Computed values

crystal  space group  system  method  remark  lowest principal value of the saddle's elastic dipole less the ground state's orientation average (positive if it expands the crystal) [eV]  middle principal value of the saddle's elastic dipole less the ground state's orientation average (positive if it expands the crystal) [eV]  highest principal value of the saddle's elastic dipole less the ground state's orientation average (positive if it expands the crystal) [eV]
HfO2  Pca2_1  tantalum hopping between interstitial positions, path: the lowest for long-range travel along one line, charge +2  DFT-r2SCAN  depends on the cell's size; a rival form or path lies close; the supercell may bias an open shell's anisotropy; not checked against measurements  -4.2  9.0  13.6
4H-SiC  P63mc  O migration by the interstitial mechanism, path: the lowest for long-range travel within one plane, charge 0  DFT-r2SCAN  a rival form or path lies close; not checked against measurements  -24.6  11.6  15.7